Simulation summary

With r2SCAN+rVV10, we obtain for I<sub>3</sub>O<sub>9</sub>Tl [R-3, no. 148] a bulk elastic modulus of 39 GPa.

With r²SCAN, we obtain for ScCoSb (scandium cobalt antimonide) [F-43m, no. 216] a bulk elastic modulus of 94 GPa.

With r²SCAN, we obtain for Y3ScS6 [P21/m] a bulk elastic modulus of 80 GPa.

With r²SCAN, we obtain for TiTaNbW [F-43m] a bulk elastic modulus of 192 GPa.

Calculations on Na<sub>2</sub>CaCeSe<sub>4</sub> (sodium calcium cerium selenide) [P2/m, no. 10] with r2SCAN+rVV10 yield a bulk elastic modulus of 39 GPa.

With r2SCAN+U, we obtain for Ba<sub>3</sub>MnNb<sub>2</sub>O<sub>9</sub> (barium manganese niobium oxide) [P-3m1, no. 164] a bulk elastic modulus of 143 GPa.

With r2SCAN+U, we obtain for Zn<sub>3</sub>MnO<sub>4</sub> (zinc manganese oxide) [Pmn2<sub>1</sub>, no. 31] a bulk elastic modulus of 142 GPa.

With r²SCAN, we obtain for Sc<sub>3</sub>Zr<sub>2</sub>N<sub>4</sub> (scandium zirconium nitride) [C2/m, no. 12] a bulk elastic modulus of 184 GPa.

With r²SCAN, we obtain for AgAuSe2 [P21/c] a bulk elastic modulus of 44 GPa.

With r²SCAN, we obtain for Ti<sub>4</sub>P<sub>3</sub> (titanium phosphide) [I-43d, no. 220] a bulk elastic modulus of 158 GPa.

Calculations on Ca6CuZn [I4/mmm] with r²SCAN yield a bulk elastic modulus of 24 GPa.

With r2SCAN+rVV10, we obtain for Pt<sub>3</sub>Rh<sub>2</sub>Se<sub>10</sub> (platinum rhodium selenide) [P-3m1, no. 164] a bulk elastic modulus of 55 GPa.

With r²SCAN, we obtain for the Y-Zr-Ga compound YZr<sub>2</sub>Ga<sub>9</sub> [P4/mmm, no. 123] a bulk elastic modulus of 93 GPa.

In the lab, BaO4S (Pnma) shows a bulk modulus of 58 GPa. Calculations on barite (BaO<sub>4</sub>S) with r²SCAN yield a bulk elastic modulus of 59 GPa.

Calculations on CaO<sub>10</sub>P<sub>2</sub>Zn<sub>2</sub> [C2/c, no. 15] with r²SCAN yield a bulk elastic modulus of 52 GPa.

With r²SCAN, we obtain for the Ca-La-Rh-Ga compound CaLaRh<sub>2</sub>Ga<sub>4</sub> [Amm2, no. 38] a bulk elastic modulus of 75 GPa.